First-principles data

Calculations on the activated complex for hydrogen diffusion into the silicon-terminated (021) face of ZrSi2 (axes c < a < b, 1.6 H atoms/nm², between its most stable site up to 2.58 Å deep and that 2.58 to 5.16 Å deep) with rev-vdW-DF2 yield a perpendicular height of hydrogen measured from the outermost atoms of the clean surface of -3.29 angstrom, a closest hydrogen–silicon contact distance of 1.65 angstrom, a closest hydrogen–zirconium contact distance of 1.95 angstrom and a Bader charge on H of -0.59 e.

With transition-state theory on PBE0-D3(BJ) on r2SCAN+rVV10 geometries, we obtain for one He atom in amorphous MgSiO3 (remark: not checked against measurements; a learned potential made the glass; uncertain by an order of magnitude or more; a real film may be far more permeable) a log10 of the permeation coefficient in mol/(m·s·Pa) (low-pressure limit, 25 °C, median of 5 cells) of -31.0, a log10 of the permeation coefficient in mol/(m·s·Pa) (low-pressure limit, 200 °C, median of 5 cells) of -24.5, a log10 of the permeation coefficient in mol/(m·s·Pa) (low-pressure limit, 400 °C, median of 5 cells) of -21.2 and a log10 of the permeation coefficient in mol/(m·s·Pa) (low-pressure limit, 900 °C, median of 5 cells) of -17.9.

Calculations on a Ga atom (bonded to 3 N at 1.88 Å and 1 H at 1.95 Å; bonded to the added H; 4.3 Å into the GaN from the interface at the Ga face (0001) of GaN) at interstitial H (charge +1; 2.4 Å into the GaN from the interface at the Ga face (0001) of GaN) in a stack of Al0.25Ga0.75N grown pseudomorphically on GaN(0001) with HSE06 hybrid DFT (remark: one small model of the interface; the alloy is an ordered stand-in) yield a q_IAO(Ga) in the ground state of 0.86 e.

With transition-state theory on PBEsol, we obtain for a single Ta adatom at a B step (with a triangular microfacet) of Pt(111) (remark: the same calculation in r2SCAN+rVV10 missed its lab check on barriers; the adatom is metastable, as it's lower once it enters or rearranges the surface) a rate constant k(25 °C) per path for terrace hops of 2.6e+09 s⁻¹, a rate constant k(100 °C) per path for terrace hops of 1.1e+10 s⁻¹, a rate constant k(250 °C) per path for terrace hops of 5.6e+10 s⁻¹ and a rate constant k(400 °C) per path for terrace hops of 1.4e+11 s⁻¹.

Calculations on the complex formed by N substituting for O and interstitial H in α-quartz SiO2 (P3_221, #154) (net spin 1 μB at charge -1 and 0 μB at charge -2, in a metastable form at charge -2) with HSE06 hybrid DFT (remark: one charge is never the lowest (negative U); the pair isn't bound at some charges; the carrier changes its orbital on the way; one vibration describes it poorly; such barriers missed their lab check, and real ones can be far lower) yield a ΔEb for electron capture, q = -1 (classical, from potential energy curves along the configuration coordinate) of 0.64 eV.

Calculations on aqueous hydrolysis of the silicon–nitrogen bond by H2O in silicon nitride modeled as the Si(OH)3-NHSi(OH)3 cluster (3 further explicit waters, in pure water, an alternative to the lowest path found, associative path) with ωB97M-V/C-PCM//B3LYP-D4 (remark: this method missed its lab check; ωB97M-V's Si-N barriers are far below those from measured etch rates) yield a free energy of activation ΔG_act (25 °C, max. rise from reactants or any prior minimum) of 79.7 kJ/mol.

With r2SCAN meta-GGA, we obtain for a Ga atom (bonded to 4 O; 3.45 Å from the defect) at an O vacancy with one H 2.1 Å away (charge -1; as H on metal; the missing O was bonded to 2 In and 1 Ga; the metals nearest to the vacant site are Ga at 1.5 Å, In at 1.7 Å, In at 2.3 Å, Ga at 3.8 Å and In at 3.9 Å) in amorphous 2:1:1 indium-gallium-zinc oxide (remark: such values missed their lab check; a learned potential made the glass; metals trap two of the electrons, and in HSE06 such forms are almost never as stable as charge +1) a nuclear quadrupole coupling constant C_Q of ⁷¹Ga of 19.9 MHz and an asymmetry parameter η of the electric field gradient tensor of 0.88.

Calculations on Nb(OH)2F3 + H2O → Nb(OH)3F2 + HF (gas-phase protonolysis) with ωB97M-V//ωB97X-D3(BJ) (remark: this method missed its lab check on activation energies; the saddle lies below the separated products; a lower saddle may exist) yield a ΔH‡(298 K) relative to separated reactants on the singlet surface of 6.3 kJ/mol.